First-principles data

| Compound | Symmetry | Method | Result |
|---|---|---|---|
| cotunnite (PbCl$_2$) | Pnma, no. 62 | r2SCAN+rVV10 | magnetization M 0.00 μB/atom |
| LiZr$_2$GaAl$_4$ | P4/mmm, no. 123 | PBEsol | ρ(300 K) 9.2 μΩ cm |